crystal & symmetry & method & InAl$_3$P$_2$As$_2$–GaAl$_3$P$_2$As$_2$ mixing energy (Amm2 endmembers as reference) [meV atom⁻¹] \\
\hline
InGaAl₆P₄As₄ & Imm2 & HSE06 hybrid DFT & 2.257 \\